DFT results

Sn3Ge3Si4 in Cm, no. 8, aluminum-on-germanium substitution (Al_Ge) (next to 1 Ge, 1 Si and 2 Sn), 1-in-9 replacement
functional: DFT (LDA)
calculated gap between filled and empty levels: 0.000 eV

Ti4RuFe3(110) surface in P4/mmm, no. 123, 10.4 Å thick film
functional: DFT-PBEsol
density of states within about 0.2 eV of the Fermi level: 0.766 states/eV per atom